Calculated properties

- C19H10O3 (space group P-1): r2SCAN+rVV10 electron density of states mass 7.9 m_e, effective density of conduction states at 300 K 5.5e+20 per cm³, distance to the next conduction band 0.28 eV, hole mass 2.6 m_e, hole density of states mass 2.2 m_e, effective density of valence states at 300 K 8.4e+19 per cm³
- MoRbF4 (space group No. 14): r2SCAN+U electron density of states mass 2.7 m_e, effective density of conduction states at 300 K 1.1e+20 per cm³, distance to the next conduction band of its spin 0.62 eV, hole mass 34 m_e, hole density of states mass 18 m_e, effective density of valence states at 300 K 2e+21 per cm³